Computed values

- ScAl7N8 in Cm, substitutional W impurity at the Sc site (WSc), chemically ordered alloy: DD-RSH-CAM ZPL (e⁻ capture at q = +2) 3.05 eV, reorganization energy for electron capture by the q = +2 defect 0.80 eV, ⟨ħω⟩ (e⁻ capture, initial q = +2) 96 meV, lower bound on the electron–phonon coupling strength (Huang–Rhys S) for electron capture at defect charge +2 8.3, classical activation energy for non-radiative electron capture by a centre of charge +2 1.58 eV, luminescence band maximum for radiative capture of an electron by the defect with charge +2 2.25 eV
- amorphous SiO2 with 4.1 OH per 100 Å² of surface, tricarbonyl(cycloheptatriene)molybdenum adsorbed on a full inhibitor layer of trimethoxy(propyl)silane (bound by Si(nPr)(OMe)3 + H* → SiC5H13O2* + CH4O; 2.8 per nm²), less one molecule per cell,, 1.45 nm² surface unit cell: transition-state theory on HSE06-D3(BJ)//r²SCAN+rVV10 (remark: not checked against measurements; one patch of a glass that a learned potential made; the slab has a lower form; with estimated vibrations) Ea(molecular desorption, 250 °C) in the Arrhenius rate law 0.89 eV, log10[k_des,mol (s⁻¹)] at 150 °C 7.4, log10[k_des,mol (s⁻¹)] at 250 °C 9.4, log10[k_des,mol (s⁻¹)] at 350 °C 10.8
- amorphous InGaZnO_x (In/Ga/Zn molar ratio 1/1/4), H atom (neighbours Zn at 1.66 Å (which has 3 O), Zn at 1.77 Å (3 O); nearest O at 2.65 and 2.78 Å) at an O vacancy holding two H (charge 0; as two H on metals; the missing O was bonded to 4 Zn; nearest metals Zn at 1.9 Å, Zn at 2.0 Å, Zn at 2.1 Å, Zn at 2.1 Å and Zn at 3.7 Å): LAK on r²SCAN geometries (remark: such values missed their lab check, which had only other elements; a learned potential made the glass; includes a lasting rearrangement of the glass) quadrupolar coupling C_Q(²H) 0.052 MHz, electric-field-gradient (EFG) asymmetry η 0.48
- nickel monosilicide in Pnma, free-standing wire, 1.07 nm across and running along [001],, 42 atoms/cell, cell formula Ni21Si21: PBEsol on rescaled r²SCAN geometries (remark: not checked against measurements; partly reconstructed from the ideal cut) excess energy with respect to bulk at 0 K 0.602 eV atom⁻¹, energy relative to bulk, normalised to the nominal surface area (T = 0 K) 2.18 J m-2
- copper dialuminide in I4/mcm, isolated 0.99 nm thick (110) slab, ordered hydrogen adsorption at 4.9 atoms/nm² on the upper face of a slab of 9 atomic planes, each side ending in Al initially 1.35 Å from the Al plane beneath: DFT-r2SCAN H height above the topmost atom of the film 1.02 Å, shortest H–Al adsorbate–substrate distance 1.77 Å
- pristine tantalum (110) substrate, Cl atom (bonded to 3 Ta of the surface; Cl-surface Ta 2.52 to 2.72 Å) of reacted AlCl3 (split into Al (on Ta) and 3 × Cl (on Ta)), adsorbed at a surface density of 0.81 × 10¹⁴ per cm²: PBEsol ΔSCF on r²SCAN+rVV10 geometries (remark: not checked against measurements; other products may be lower) Cl 2p3/2 XPS chemical shift referenced to Cl bonded to Al in the free AlCl3 molecule after addition of the adsorbate-free surface's work function -1.63 eV
- Lu3Ni7B2 in P63/mmc, structure optimized with r2SCAN: HSE06 + Boltzmann transport with a constant mean free path (remark: the same calculation in r2SCAN missed its lab check) Hall carrier density at 295 K from the absolute value of the average Hall coefficient 1.74 ×10²² cm⁻³, Hall mobility μH at 295 K per nanometer of mean free path 1.84 cm²/(V s)
- clean c-TaN(100) with a distorted structure, O atom (bonded to 2 Ta of the surface; one of 2 alike) of reacted O3 (split into 3 × O (on Ta)), adsorbed at a surface density of 0.65 × 10¹⁴ per cm²: r²SCAN on r²SCAN+rVV10 geometries (remark: the thin slab distorts; the surface is metastable, as it has a lower form; other products may be lower) initial-state Bader charge of O (no core hole) -1.11 e, QTAIM charge of O in the presence of the core hole, including the hole's charge -0.73 e, ΔN_Bader of the adsorbate (core-hole state minus ground state, overestimates charge transfer) 0.64
- atomic Br adsorbed on Si-terminated hexagonal MoSi2(10-11): rev-vdW-DF2 (remark: this method missed its lab check on binding energies; the surface itself rearranges) G_ads (harmonic), 10 Pa, 200 °C -2.12 eV, G_ads (harmonic), 10 Pa, 300 °C -1.91 eV, G_ads (harmonic), 10 Pa, 400 °C -1.70 eV
- sinoite (disilicon dinitride oxide), substitutional P impurity at the Si site (PSi), charge 0, spin 1/2, about C1 symmetry, nucleus: Si with 1 O at 1.63 Å and 3 N at 1.71 to 1.72 Å, 2.98 Å from the atom with the most spin: PBEsol on HSE06 geometries (remark: this charge is never the stable one) net unpaired spin inside the atomic Voronoi polyhedron 0.014 electrons
- amorphous InGaZnO_x (In/Ga/Zn molar ratio 3/1/2), O atom (bonded to 3 In at 2.08 to 2.10 Å), quenched structure 4, no defects: LAK on r²SCAN geometries (remark: such values missed their lab check; a learned potential made the glass) ¹⁷O C_Q 4.68 MHz
- pristine tungsten (110) substrate, surface W atom (bonded to H and 10 W, and to C of the adsorbate; 0.1 Å above the adsorbate-free surface's top heavy atom; one of 4 alike) beside intact adsorbed RuCp2, adsorbed at a surface density of 0.88 × 10¹⁴ per cm²: RPBE ΔSCF on r²SCAN+rVV10 geometries (remark: its lab check passed, but had no case like this; partly dissociated, with a bond stretched by over 18%) W 4f7/2 core-level binding energy relative to EF (calibrated against one experimental peak) 31.29 eV, ΔBE(W 4f7/2) vs. the substrate peak -0.10 eV